compound	symmetry	method	lowest Γ-point phonon frequency excluding acoustic modes (imaginary reported as negative) [1/cm]
Ta-Nb compound Ta6Nb5	No. 12	PET-OMAD-S (machine-learned potential)	68.84